{"formula": "alpha-Al2O3", "sg": "R-3c", "case": "Mg_{Al}–Mg_{Al}, charge +1, spin 3/2, about C1 symmetry, nucleus: O with 3 Al at 1.86 to 2.19 Å and 1 Mg at 1.97 Å, 2.95 Å from the atom with the most spin", "xc": "PBEsol on HSE06 geometries", "remark": "the ground state is unsure", "isotropic ¹⁷O hyperfine coupling a [MHz]": -5.42, "axial ¹⁷O hyperfine coupling b (A∥ = a + 2b) [MHz]": -21.2, "quadrupole coupling eQVzz/h of ¹⁷O [MHz]": -6.52, "net spin on the atom (in its Voronoi cell) [electrons]": 0.423}
{"formula": "monoclinic HfO2", "sg": "P21/c", "case": "C on O's site next to interstitial Cu, charge 0, spin 1/2, on the O site with 4 Hf at a mean 2.20 Å, about C1 symmetry, nucleus: O with 4 Hf at 2.11 to 2.27 Å, 2.73 Å from the atom with the most spin", "xc": "r2SCAN on HSE06 geometries", "remark": "in a test radical the isotropic part was over 25% off the all-electron value", "isotropic ¹⁷O hyperfine coupling a [MHz]": -9.38, "axial ¹⁷O hyperfine coupling b (A∥ = a + 2b) [MHz]": -3.08}
{"formula": "monoclinic ZrO2", "sg": "P21/c", "case": "Ga on Zr's site next to interstitial F, charge -1, spin 1/2, about C1 symmetry, nucleus: O with 3 Zr at 2.06 to 2.14 Å, 2.49 Å from the atom with the most spin", "xc": "DD-PBE0 on HSE06 geometries", "remark": "this charge is never the stable one", "isotropic ¹⁷O hyperfine coupling a [MHz]": -6.65, "axial ¹⁷O hyperfine coupling b (A∥ = a + 2b) [MHz]": -6.39, "quadrupole coupling eQVzz/h of ¹⁷O [MHz]": -0.99, "net spin on the atom (in its Voronoi cell) [electrons]": 0.035}
{"formula": "ordered Hf0.5Zr0.5O2", "sg": "Pc", "case": "W_{Hf}–Sc_{Hf}, polar orthorhombic phase, Hf and Zr in alternate (001) planes, charge 0, spin 1/2, about C1 symmetry, nucleus: O with 1 W at 1.94 Å, 1 Hf at 2.23 Å and 1 Zr at 2.23 Å, 1.94 Å from the atom with the most spin", "xc": "r2SCAN on HSE06 geometries", "remark": "in a test radical the isotropic part was over 25% off the all-electron value", "isotropic ¹⁷O hyperfine coupling a [MHz]": -4.94, "axial ¹⁷O hyperfine coupling b (A∥ = a + 2b) [MHz]": -8.71}